DFT results

According to PBEsol, the band of the bend of CH bonded to two C and Hf (mixed with the C-C stretch of CH bonded to two C and Hf; the 4th highest in wavenumber of 6 such; 2 modes per cell) at the reacting site before the step O-Hf(C5H5)(NMe2)(OH)* + H2O → O-Hf(C5H5)(OH)2* + HNMe2 (earlier: HfCp(NMe2)3 binds at O-H and loses NMe2 as HNMe2, then H2O replaces the grafted group's NMe2 with OH, releasing HNMe2) on hydroxylated α-cristobalite SiO₂(101) (single silanols, 4.9 OH/nm²) (in-plane cell area of 1.6 nm²) (remark: such values missed their lab check in r2SCAN+rVV10) has a mean harmonic wavenumber weighted by IR intensity of 1004 1/cm.
At the PBEsol at r²SCAN's lattice level, Mg on Si's site next to a vacancy of C in 4H-SiC (P63mc) (4H polytype, charge -1, Cs symmetry, local vibrational mode: the 3rd highest of 3, mostly of atoms other than the defect's Mg, in a phonon gap) (remark: its lab check passed, but had no case like this) shows a harmonic vibrational frequency of 671 1/cm.
According to r²SCAN+rVV10, the band of the symmetric Si-C stretch of CH3 bonded to Si (one mode per cell) at the reacting site before the step O-SiMe3* + TiCl4 → O-TiCl3* + SiMe3Cl (earlier: SiMe3(NMe2) binds at O-H and loses NMe2 as HNMe2) on hydroxyl-covered (0001) face of alpha-Al₂O₃ with 15.3 bridged OH groups/nm² (in-plane cell area of 1.4 nm²) (remark: such values missed their lab check in r2SCAN+rVV10) has a harmonic frequency of 639 1/cm.
According to rev-vdW-DF2, the band of the bend of OH bonded to two Zn (mixed with the bend of OH bonded to Ga; the higher in wavenumber of 2 such; one mode per cell) at the reacting site before the step O-H* + O-SiH3* → (O)2SiH2* + H2 (earlier: SiH3(NiPr2) binds at O-H and loses NiPr2 as HNiPr2) on a-InGaZnO₄ surface at a coverage of 6.9 OH/nm² (in-plane cell area of 1.2 nm²) (remark: such values missed their lab check in r2SCAN+rVV10; one small patch, and a learned potential made the glass) has a harmonic frequency of 893 1/cm.
At the PBEsol level, the band of the Sn-H stretch of SnH3 bonded to Si (one mode per cell) at the reacting site after the step SnH4(g) → SnH3* + H* (at two bonded surface atoms (bare Si and bare Si)) on Si(110) with adsorbed H covering the rest of the surface (in-plane cell area of 1.3 nm²) (remark: the product may have lower forms) shows a harmonic frequency of 1878 1/cm.
At the r2SCAN level, the vacancy-Si pair (VGa–SiGa) in gallium phosphide (GaP) (charge -2, Cs symmetry, local vibrational mode: the 4th highest of 4, mostly of atoms other than the defect's Si, in a phonon gap) (remark: its lab check passed, but had no case like this) shows a harmonic vibrational frequency of 282 1/cm and a harmonic vibrational frequency with silicon-30 substituted for the defect's silicon-28 atom of 282 1/cm.
At the rev-vdW-DF2 level, the band of the Pt-C stretch of CH3 bonded to two Mo and Pt (mixed with the Pt-C stretch of CH3 bonded to Pt; one mode per cell) at the reacting site after the step Pt(MeCp)Me3 → Pt(MeCp)Me2* + Me* on adsorbate-free Mo(110) (in-plane cell area of 1.1 nm²) (remark: such values missed their lab check in r2SCAN+rVV10; other bonds also changed, which the equation doesn't show; the product may have lower forms) shows a harmonic frequency of 481 1/cm.
According to r2SCAN, the O-O pair (Oᵢ–Oᵢ) in hafnium oxide (HfO₂) (Pca2₁) (charge -4, at a 3-fold site of O, C1 symmetry, further mode above the host's phonon bands: the only one, largest on an O with 3 Hf and 2 O as neighbours) has a harmonic vibrational frequency of 814 1/cm.
According to r2SCAN, Si on Y's site in cubic Y2O3 (Ia-3) (charge +2, C1 but nearly C2 symmetry, local vibrational mode: the 4th highest of 4, mostly of atoms other than the defect's Si) (remark: its lab check passed, but had no case like this) has a harmonic vibrational frequency of 735 1/cm and a harmonic vibrational frequency with silicon-30 substituted for the defect's silicon-28 atom of 732 1/cm.
At the r²SCAN+rVV10 level, a gain peak (mostly the scissor of NH2 bonded to Si) in the infrared difference spectrum (after less before, reacting groups only, field normal to the surface, 20 cm-1 line width) of the step N-H* + SiMe3(NMe2) → N-SiMe3* + HNMe2 on a-Si₃N₄ surface model with NH₂ and NH terminations (areal densities of 4.3 and 4.3 nm⁻², respectively) (in-plane cell area of 1.2 nm²) (remark: such values missed their lab check in r2SCAN+rVV10; one small patch, and a learned potential made the glass; the product may have lower forms) shows a harmonic frequency of 1558 1/cm.
At the r²SCAN+rVV10 level, the band of the Ru-O stretch of O bonded to Mo and Ru (the lower in wavenumber of 2 such; one mode per cell) at the reacting site before the step MoO2Cl* → MoO2* + Cl* (earlier: MoO2Cl2 dissociates at its bond to Cl) on adsorbate-free Ru(0001) (in-plane cell area of 1.0 nm²) (remark: such values missed their lab check in r2SCAN+rVV10) shows a harmonic frequency of 389 1/cm.
According to r²SCAN+rVV10, the band of the bend of GeH bonded to three Ge (8 modes per cell) at the reacting site after the step Ge-H* + MoO2Cl2 → Ge-MoO2Cl* + HCl on Ge(111), with one H on each top Ge atom (1.2 nm² cell) (remark: the product may have lower forms) has a mean harmonic wavenumber weighted by IR intensity of 571 1/cm and a harmonic vibrational frequency upon H-to-D isotopic substitution of 408 1/cm.